Calculated properties

With r²SCAN+U, we obtain for Na4ZnFeO6 (C2) an electron effective mass along the b axis of 11 mₑ and an effective electron mass at 13° to the [101] direction of 22 mₑ.

Calculations on Sc3AlO6 (Cmc21) with DFT (r2SCAN) yield a me* along a of 1.8 mₑ, an electron effective mass along c of 4.7 mₑ and an electron effective mass along the b axis of 9.1 mₑ.

With DFT (r2SCAN), we obtain for CdReO4Cl (C2/m) an electron effective mass along the b axis of 2.2 mₑ, an effective electron mass at 3° to the [101] direction of 6.0 mₑ and an effective electron mass at 7° to the [10−1] direction of 24 mₑ.

Calculations on LaPrZr2O7 (Imma) with DFT (r2SCAN) yield a me* along a of 0.95 mₑ, an electron effective mass along c of 1.0 mₑ and an electron effective mass along the b axis of 1.1 mₑ.

With DFT (r2SCAN), we obtain for YPO4 (Cmcm) an electron effective mass along c of 1.4 mₑ, a me* along a of 2.0 mₑ and an electron effective mass along the b axis of 13 mₑ.

With r²SCAN+rVV10, we obtain for C17H10BrNO3 (P-1) an electron effective mass at 3° from the b axis of 2.3 mₑ and a mn* at 2° to the bc-plane normal of 8.8 mₑ.

Calculations on SmHP4O12 (P-1) with DFT (r2SCAN) yield an effective electron mass at 18° to the [011] direction of 0.58 mₑ and an electron mass transverse to that direction of 0.53 mₑ.

With r²SCAN+U, we obtain for CaFe3O5 (Cmcm) a me* along a of 6.7 mₑ, an electron effective mass along c of 36 mₑ and an electron effective mass along the b axis of 46 mₑ.

With DFT (r2SCAN), we obtain for K3Y2ScO6 (C2/m) an effective electron mass at 5° to the [101] direction of 0.73 mₑ, an electron effective mass along the b axis of 0.74 mₑ and an effective electron mass at 2° to the [10−1] direction of 0.84 mₑ.

Calculations on Rb4US5 (I4/m) with r²SCAN+rVV10 yield an electron effective mass along c of 38 mₑ.

Calculations on Cs2La2TeS3 (P3m1) with r²SCAN+rVV10 yield an ab-plane effective electron mass of 0.61 mₑ and an electron effective mass along c of 0.69 mₑ.

With DFT (r2SCAN), we obtain for CdCN2 (R-3m) an ab-plane effective electron mass of 0.68 mₑ and an electron effective mass along c of 0.70 mₑ.

Calculations on BaAg(SO4)2 (C2/m) with DFT (r2SCAN) yield an electron effective mass along the b axis of 2.3 mₑ and an effective electron mass at 8° to the [101] direction of 26 mₑ.

Calculations on Rb3La3NpS8 (R-3m) with r²SCAN+rVV10 yield an ab-plane effective electron mass of 3.6 mₑ.

With r²SCAN+rVV10, we obtain for PbS (P63/mmc) an ab-plane effective electron mass of 0.25 mₑ and an electron effective mass along c of 0.16 mₑ. In the lab, PbS (Fm-3m) shows an electron mass of 0.16 m_e (300 K, n-type, 1-17e17 cm-3, apparent Faraday mass assuming spherical energy surfaces, Faraday rotation).

With r²SCAN+rVV10, we obtain for Rb3Ca2I2Cl5 (I4/mmm) an ab-plane effective electron mass of 0.38 mₑ and an electron effective mass along c of 0.41 mₑ.

With DFT (r2SCAN), we obtain for SrTi(AsO4)2 (P-3) an ab-plane effective electron mass of 2.3 mₑ and an electron effective mass along c of 9.6 mₑ.

Calculations on Gd2Zr2O7 (P21/c) with DFT (r2SCAN) yield an effective mass of electrons at an angle of 19° to the crystallographic a axis of 3.1 mₑ, an electron effective mass along the b axis of 5.9 mₑ and an electron effective mass at 19° from the normal to the ab plane of 11 mₑ.

Calculations on BaAgNbSe4 (P21/m) with r²SCAN+rVV10 yield an electron effective mass at 5° from the normal to the ab plane of 2.3 mₑ, an electron effective mass along the b axis of 2.7 mₑ and an effective mass of electrons at an angle of 5° to the crystallographic a axis of 3.5 mₑ.

With DFT (r2SCAN), we obtain for MgAm2(BO3)2 (C2/m) an effective mass of electrons at an angle of 17° to the crystallographic a axis of 1.7 mₑ and an electron mass transverse to that direction of 0.84 mₑ.

Calculations on C3H8N2O (P21/c) with r²SCAN+rVV10 yield an electron effective mass in a direction tilted 11 degrees from the c axis of 0.98 mₑ, a mn* at 11° to the bc-plane normal of 3.1 mₑ and an electron effective mass along the b axis of 3.5 mₑ.

With r²SCAN+rVV10, we obtain for C16H15N3O6 (P1) an effective mass of electrons at an angle of 4° to the crystallographic a axis of 4.1 mₑ and an electron effective mass at 8° from the normal to the ac plane of 36 mₑ.

With DFT (r2SCAN), we obtain for Na2NiH4 (I4/mmm) an ab-plane effective electron mass of 0.61 mₑ and an electron effective mass along c of 0.55 mₑ.

Calculations on AgTiO3 (P-1) with DFT (r2SCAN) yield an effective mass of electrons at an angle of 3° to the crystallographic a axis of 0.94 mₑ and an effective electron mass at 8° to the [011] direction of 8.4 mₑ.